Ge2SiN4 (space group Cc, no. 9) ((001) in-plane biaxial strain of +1.5%) was studied in DFT (PBEsol), where its average of the two in-plane principal stresses (tension taken as positive) equals 6.535 GPa.
ZrWMo2N4 (space group P-3m1, no. 164) (-1.5% biaxial (11-20) strain at constant perpendicular cell length) was studied in DFT (PBE), where its average of the two in-plane principal stresses (tension taken as positive) equals -12.97 GPa.